DFT results

Crystal & Symmetry & Method & Remark & Energy relative to the composition-weighted average of In$_5$CN$_4$ and In$_5$CP$_4$ in their I4/m forms [meV per atom] \\
\hline
In$_5$CPN$_3$ & Cm, no. 8 & vdW-DF-cx & doubtful: it includes the strain energy of another functional's geometry & 89.51 \\
In$_5$CP$_3$N & Cm, no. 8 & PBEsol & doubtful: the cell and its end members may not have kept one structure & 58.98 \\